DFT (r2SCAN) gives tetragonal Mg3Zr in P4/mmm a density of states within about 0.4 eV of the Fermi level of 0.579 states/eV per atom. hybrid DFT (HSE06) gives neutral B in an interstitial position (B_i) in tetragonal Hf2ZrAgN in P4/mmm (30-atom cell) a density of states within about 0.4 eV of the Fermi level of 0.335 states/eV per atom. TM predicts that a Se-on-Mo substitution (Se_Mo) in cubic perovskite BaMoO3 (1 in 8) has a density of states within about 0.4 eV of the Fermi level of 0.373 states/eV per atom. DFT (r2SCAN) predicts that a neutral Mg-on-Rh antisite (Mg_Rh) (14-fold site) in orthorhombic MgRh3B in Amm2 (30-atom cell) has a density of states within about 0.4 eV of the Fermi level of 0.580 states/eV per atom. DFT (r2SCAN) gives an O-on-F substitution (O_F) in cubic ordered Hf0.5Ti0.5F3 in Fm-3m (1 in 24) (remark: doubtful: the run may have ended in a false, metastable or unconverged electronic or spin state) a density of states within about 0.4 eV of the Fermi level of 0.266 states/eV per atom and a largest spin moment on one atom of 1.396 μB. hybrid DFT (HSE06) predicts that Ge substituting for Al in Ca2Zn3Ga4Al in P-4m2 (1 in 4) has a density of states within about 0.4 eV of the Fermi level of 0.240 states/eV per atom. DFT (PBEsol) predicts that a neutral Nb-on-Ti antisite (Nb_Ti) in trigonal Ba3NbTi2O9 in P-3m1 (30-atom cell) has a density of states within about 0.4 eV of the Fermi level of 0.212 states/eV per atom. r2SCAN+SOC gives monoclinic Y6P2As3Sb in C2/m a density of states within about 0.4 eV of the Fermi level of 0.096 states/eV per atom. rev-vdW-DF2 predicts that trigonal TaMo2Se2Te4 in P3m1 has a density of states within about 0.4 eV of the Fermi level of 0.505 states/eV per atom. DFT (PBEsol) gives monoclinic Fe10CoPd in C2/m (remark: doubtful: two programs disagree under PBEsol) a density of states within about 0.4 eV of the Fermi level of 0.854 states/eV per atom. hybrid DFT (HSE06) gives a neutral vacancy on the Mo sublattice (V_Mo) (site 1 of 3) in trigonal TaMo3Se7Te in P3m1 (36-atom cell) a density of states within about 0.4 eV of the Fermi level of 0.299 states/eV per atom. DFT (r2SCAN) gives a Cu-on-Ag substitution (Cu_Ag) in tetragonal Hf4CoAg in P4/mmm (1 in 4) a density of states within about 0.4 eV of the Fermi level of 0.642 states/eV per atom, a spin polarisation near the Fermi level of -3.74 %, a net spin moment of the cell of 4.319 μB and a largest spin moment on one atom of 1.412 μB. DFT (r2SCAN) predicts that a neutral Ir-on-Mo antisite (Ir_Mo) (next to 4 Ir and 10 Mo) in orthorhombic Mo12Ir2PtAl in Pmm2 (32-atom cell) has a density of states within about 0.4 eV of the Fermi level of 0.757 states/eV per atom. r2SCAN+rVV10 gives tetragonal Pt5SnP in P4/mmm a density of states within about 0.4 eV of the Fermi level of 0.346 states/eV per atom. DFT (PBEsol) gives a neutral Pd vacancy (site 3 of 3) in Fe4PtPd3 in Pmma (32-atom cell) a density of states within about 0.4 eV of the Fermi level of 0.832 states/eV per atom, a spin polarisation near the Fermi level of -56.40 %, a net spin moment of the cell of 51.38 μB and a largest spin moment on one atom of 2.965 μB. hybrid DFT (HSE06) gives a Rb-on-Ba substitution (Rb_Ba) (12-fold site) in rhombohedral Ba8Sr6Ir in R-3 (1 in 16) a density of states within about 0.4 eV of the Fermi level of 1.012 states/eV per atom. hybrid DFT (HSE06) gives Li substituting for Zn in Mg2Cu3Zn in P63/mmc (1 in 6) a density of states within about 0.4 eV of the Fermi level of 0.299 states/eV per atom. DFT (PBEsol) predicts that Hf substituting for Ti (14-fold site) in Ti5MoBi2 in I4/mmm (1 in 20) has a density of states within about 0.4 eV of the Fermi level of 0.896 states/eV per atom. DFT (PBEsol) predicts that a Bi-on-W substitution (Bi_W) (site 1 of 3) in monoclinic Nb3W3Mo in Cm (1 in 12) has a density of states within about 0.4 eV of the Fermi level of 0.670 states/eV per atom. r2SCAN+SOC gives In substituting for Ga (9-fold site) in Nb5Ga4 in P63/mcm (1 in 16) a density of states within about 0.4 eV of the Fermi level of 0.455 states/eV per atom. hybrid DFT (HSE06) predicts that a Pd-on-Ni substitution (Pd_Ni) in orthorhombic MgNiSn2 in Cmmm (1 in 9) has a density of states within about 0.4 eV of the Fermi level of 0.278 states/eV per atom. hybrid DFT (HSE06) predicts that tetragonal CoNiP in P4/nmm has a density of states within about 0.4 eV of the Fermi level of 0.111 states/eV per atom. hybrid DFT (HSE06) predicts that a neutral Rh-on-Pt antisite (Rh_Pt) in cubic Fe4RhPt in F-43m (24-atom cell) has a density of states within about 0.4 eV of the Fermi level of 0.459 states/eV per atom, a spin polarisation near the Fermi level of -56.19 %, a net spin moment of the cell of 51.8 μB and a largest spin moment on one atom of 3.156 μB. DFT (r2SCAN) predicts that Ti substituting for Mo (15-fold site) in Mo4Ni3 in Cmmm (1 in 16) has a density of states within about 0.4 eV of the Fermi level of 1.089 states/eV per atom. hybrid DFT (HSE06) predicts that trigonal Ru5Co3 in P3m1 has a density of states within about 0.4 eV of the Fermi level of 0.571 states/eV per atom, a spin polarisation near the Fermi level of -16.13 % and a largest spin moment on one atom of 2.171 μB. DFT-LDA gives Cu3AsS4 in I-42m a density of states within about 0.4 eV of the Fermi level of 0.208 states/eV per atom. hybrid DFT (HSE06) predicts that a Mn-on-Ti substitution (Mn_Ti) in cubic Ti3Sn in Pm-3m (1 in 24) (remark: doubtful: the cells may be in different spin or electronic states, so their differences needn't come from the stated change) has a density of states within about 0.4 eV of the Fermi level of 0.569 states/eV per atom, a spin polarisation near the Fermi level of 1.90 % and a net spin moment of the cell of 2.252 μB. DFT (PBEsol) predicts that a P-on-B substitution (P_B) (site 1 of 3) in tetragonal YB4 in P4/mbm (1 in 32) has a density of states within about 0.4 eV of the Fermi level of 0.129 states/eV per atom. r2SCAN+SOC gives Pt12AgZn3 in P4/mmm a density of states within about 0.4 eV of the Fermi level of 0.751 states/eV per atom. r2SCAN+SOC predicts that orthorhombic Pd5Cu2Sb in Fmmm has a density of states within about 0.4 eV of the Fermi level of 0.482 states/eV per atom. hybrid DFT (HSE06) gives tetragonal ordered Ag3Ga0.5Al0.5 in P4/mmm a density of states within about 0.4 eV of the Fermi level of 0.251 states/eV per atom. DFT-LDA predicts that a neutral Ge-on-Cr antisite (Ge_Cr) in orthorhombic CrNiGe in Cmcm (24-atom cell) has a density of states within about 0.4 eV of the Fermi level of 0.618 states/eV per atom, a spin polarisation near the Fermi level of -4.58 %, a net spin moment of the cell of 1.824 μB and a largest spin moment on one atom of 2.554 μB.